CsHf(OH)5 (P-1) by DFT (r2SCAN) -> ΔE_f -1.8 eV/atom